PBEsol ΔSCF on r²SCAN+rVV10 geometries predicts that a C atom (in CH3; bonded to 3 H, and to 3 Ru of the surface) of reacted Hf(MeCp)2Me(OMe) (split into C13H17HfO (on Ru) and CH3 (on Ru)) on clean Ru(0001) (surface concentration Γ = 0.63 nm⁻²) (remark: its lab check passed, but had no case like this; other products may be lower) has a core-level C 1s binding energy (from the Fermi level, calibrated to one measured line) of 284.37 eV.
r²SCAN ΔSCF on r²SCAN+rVV10 geometries predicts that a C atom (bonded to 3 H and Si; one of 3 alike) of intact adsorbed SiMe3(OMe) on hydroxylated monoclinic HfO2(-111), with 2.3 terminal OH and 2.3 bridging OH per nm² (coverage 0.76 per nm²) (remark: its lab check passed, but had no case like this; at best metastable, as a reacted form is lower) has a core-level C 1s binding energy (from the vacuum level of the adsorbate-free surface, calibrated to one measured line) of 289.86 eV.
HSE06 ΔSCF on r²SCAN+rVV10 geometries gives a C atom (bonded to N and 3 C; one of 2 alike) of intact adsorbed SiH2(NHtBu)2 on bare α-Al2O3(0001) (coverage 0.73 per nm²) (remark: its lab check passed, but had no case like this; partly dissociated, with a bond stretched by over 18%; a bond of the surface opens) a core-level C 1s binding energy (from the vacuum level of the adsorbate-free surface, calibrated to one measured line) of 291.19 eV.
HSE06 ΔSCF on r²SCAN+rVV10 geometries predicts that a C atom (in C4H10Al; bonded to 3 H and C; C-C 1.54 Å) of reacted AlEt3 (split into C4H10Al (on O) and C2H5 (on Ga)) on bare amorphous InGaZnO4 (coverage 0.86 per nm²) (remark: its lab check passed, but had no case like this; one small patch, and a learned potential made the glass; other products may be lower) has a core-level C 1s binding energy (from the vacuum level of the adsorbate-free surface, calibrated to one measured line) of 290.32 eV.
r²SCAN ΔSCF on r²SCAN+rVV10 geometries gives a C atom (in C2H6GaO; bonded to 2 H, C and Ga) of the adsorbed product of the step O-GaEt2* + H2O → O-GaEt(OH)* + C2H6 (earlier: GaEt3 binds at O-H and loses Et as C2H6) on α-cristobalite SiO2 (101) with silanol number αOH = 4.9 nm⁻² (single silanols) (surface concentration Γ = 0.61 nm⁻²) (remark: its lab check passed, but had no case like this; the product may have lower forms) a core-level C 1s binding energy (from the vacuum level of the adsorbate-free surface, calibrated to one measured line) of 289.98 eV.
HSE06 ΔSCF on r²SCAN+rVV10 geometries gives a C atom (in CH3O2; bonded to 2 H and 2 O) of reacted HCOOH (turned into CH3O2 (with H from the slab, on Si)) on H-terminated Si(100)-(2×1) (one H per dimer atom) (surface concentration Γ = 0.85 nm⁻²) (remark: other products may be lower) a core-level C 1s binding energy (from the vacuum level of the adsorbate-free surface, calibrated to one measured line) of 292.64 eV.
PBEsol ΔSCF on r²SCAN+rVV10 geometries gives a C atom (bonded to 3 H and N; C-N 1.45 Å) of gaseous N,N'-dimethyl-2,4-pentanediimine (enamine) (Hnacnac) (free molecule) a core-level C 1s binding energy (from the vacuum level, calibrated to one measured line) of 290.67 eV and a core-level C 1s binding-energy shift (relative to C bonded to 4 H in gaseous CH4) of -0.17 eV.
PBEsol ΔSCF on r²SCAN+rVV10 geometries predicts that a C atom (bonded to O and W, and to Cu of the surface; one of 2 alike) of intact adsorbed W(CO)6 on bare Cu(111) (coverage 1.14 per nm²) (remark: its lab check passed, but had no case like this; at best metastable, as a reacted form is lower) has a core-level C 1s binding energy (from the Fermi level, calibrated to one measured line) of 286.04 eV.